[B2GP-PLYP-D3(BJ)//ωB97X-D3(BJ)] gas-phase dissociative electron attachment e⁻ + AlMe(OH)2 → AlMe(OH) + OH⁻ (remark: not checked against measurements): 0 K thermochemical limit for the reaction = 3.78 eV
[ωB97M-V//ωB97X-D3(BJ)] the gas-phase dissociative electron attachment e⁻ + Ta(NtBu)Br3 → TaBr3 + NtBu⁻ (remark: not checked against measurements; a ground state's spin is unsure): 0 K thermochemical limit for the reaction = 5.98 eV